Computed values

* Rb₃PtO₄ (space group I4/mmm), neutral Rb interstitial, 32-atom supercell, referenced to the pure elements: MACE-MPA-0 (machine-learned potential) E_form 0.14 eV
* TiTaWMo (space group F-43m), neutral Mo vacancy, 32-atom cell, from the pure elements: r²SCAN E_form 2.86 eV
* CaYRh₂ (space group P4/mmm), neutral Rh vacancy defect, 32-atom supercell, referenced to the pure elements: r²SCAN E_form 0.95 eV
* Ge6S3SeTe2 (space group Pm), neutral Ge vacancy (site 5 of 6), 24-atom cell, from the pure elements: HSE06 (remark: doubtful: it includes the strain energy of another functional's geometry) E_form -0.02 eV
* ordered AlP₀.₃₇₅As₀.₅Sb₀.₁₂₅ (space group Pm), neutral P vacancy defect (site 2 of 3), 64-atom supercell, referenced to the pure elements: TM (remark: doubtful: it includes the strain energy of another functional's geometry) E_form 3.77 eV
* Cs₂KCdF₆ (space group C2/m), neutral K-on-Cs antisite, 30-atom supercell, referenced to the pure elements: PET-OMAD-S (machine-learned potential) E_form 0.25 eV
* NiCuSn₂ (space group Pmma), neutral Cu vacancy defect, 32-atom supercell, referenced to the pure elements: r2SCAN+rVV10 E_form 0.74 eV
* Ca2CoCuN2 (space group Pmmm), neutral N vacancy (next to 2 Co), 24-atom cell, from the pure elements: GGA-PBEsol E_form 4.22 eV
* Mg₃WPt₁₂ (space group P4/mmm), neutral Pt vacancy defect (site 5 of 5), 32-atom supercell, referenced to the pure elements: r2SCAN+SOC E_form 1.59 eV
* MgTi₂Pd₉ (space group P4/mmm), neutral Mg-on-Pd antisite (site 4 of 4), 48-atom supercell, referenced to the pure elements: HSE06 (remark: doubtful: it includes the strain energy of another functional's geometry) E_form -0.70 eV
* ordered CdS₀.₁₂₅Se₀.₁₂₅Te₀.₇₅ (space group R3m), neutral Te vacancy defect (site 3 of 6), 48-atom supercell, referenced to the pure elements: HSE06 E_form 2.88 eV
* La3InO3 (space group C2/m), neutral La vacancy (site 1 of 3), 28-atom cell, from the pure elements: HSE06 (remark: doubtful: it includes the strain energy of another functional's geometry) E_form 3.01 eV
* Zr₄PN₂ (space group Cmcm), neutral He in an interstitial position, 28-atom supercell, referenced to the pure elements: GGA-PBEsol E_form 2.90 eV
* BeCdHgTe₃ (space group Cm), neutral H in an interstitial position, 36-atom supercell, referenced to the pure elements: AM05 (remark: doubtful: it includes the strain energy of another functional's geometry) E_form 1.45 eV
* Mo₃RuIrPt (space group Amm2), neutral Mo-on-Ir antisite (site 1 of 2), 36-atom supercell, referenced to the pure elements: N12 (remark: doubtful: it includes the strain energy of another functional's geometry) E_form 0.67 eV
* GaAl7N8 (space group Amm2), neutral Ga-on-Al antisite (site 5 of 5), 64-atom cell, from the pure elements: r²SCAN E_form 2.46 eV
* YSc₅InN₇ (space group Cm), neutral N vacancy defect (site 6 of 7), 28-atom supercell, referenced to the pure elements: GGA-PBEsol E_form 2.04 eV
* Tl₃TaS₃Se (space group R3m), neutral Tl vacancy defect, 32-atom supercell, referenced to the pure elements: HSE06 (remark: doubtful: it includes the strain energy of another functional's geometry) E_form 2.18 eV
* Hf₄Ta₂Al₃C₃ (space group C2/c), neutral Al vacancy defect (8-fold site), 24-atom supercell, referenced to the pure elements: GGA-PBEsol E_form 3.14 eV
* Ni₃CuAl₄ (space group Im-3m), neutral O in an interstitial position, 32-atom supercell, referenced to the pure elements: LDA (remark: doubtful: it includes the strain energy of another functional's geometry) E_form -1.60 eV
* Ni₇Al (space group Fm-3m), neutral B in an interstitial position, 32-atom simulation cell, Al-rich chemical potentials: r2SCAN+rVV10 (remark: doubtful: it includes the strain energy of another functional's geometry) E_form 0.55 eV
* KCuH₂ (space group C2/m), neutral K vacancy defect, 32-atom supercell, referenced to the pure elements: rMS-RPBEl (remark: doubtful: it includes the strain energy of another functional's geometry) E_form 1.42 eV
* Ba₅Rh₂Au (space group Fmmm), neutral Rh vacancy defect (site 2 of 2), 32-atom supercell, referenced to the pure elements: GGA-PBEsol E_form 0.49 eV
* Pt4S4Se3Te (space group P3m1), neutral H interstitial, 36-atom cell, from the pure elements: r2SCAN+rVV10 E_form 0.48 eV
* ScPd4CuGa2 (space group P4/mmm), neutral Pd-on-Sc antisite, 32-atom cell, from the pure elements: PET-OMAD-S (machine-learned potential) (remark: doubtful: it relaxed to a cell whose proportions differ from the given one's by over 8%) E_form 1.16 eV
* Mg5GaSn (space group P4/mmm), neutral Ga-on-Sn antisite, 28-atom cell, from the pure elements: r²SCAN E_form 0.20 eV
* Pt₉Sn₂Bi (space group P4/mmm), neutral Bi-on-Pt antisite (site 4 of 4), 24-atom supercell, referenced to the pure elements: OFR2 (remark: doubtful: it includes the strain energy of another functional's geometry) E_form 1.75 eV
* Sc₆In₂N (space group Fm-3m), neutral Sc vacancy defect, 36-atom supercell, referenced to the pure elements: GGA-PBEsol E_form 1.90 eV
* ordered Ta₂CSi₀.₅Ge₀.₅ (space group P-6m2), neutral C vacancy defect, 32-atom supercell, referenced to the pure elements: r2SCAN+SOC (remark: doubtful: it includes the strain energy of another functional's geometry) E_form 2.26 eV
* GaF3 (space group Cmcm), neutral F vacancy (site 2 of 4), 24-atom cell, Ga-rich: LDA (remark: doubtful: it includes the strain energy of another functional's geometry) E_form 1.92 eV
* MgB₂F₈ (space group C2/m), neutral B vacancy defect, 33-atom supercell, referenced to the pure elements: r2SCAN+D4 E_form 14.08 eV
* Ca₂IrPt₃Al₄ (space group P-4m2), neutral Al vacancy defect (site 1 of 3), 30-atom supercell, referenced to the pure elements: PET-OMAD-S (machine-learned potential) E_form 2.38 eV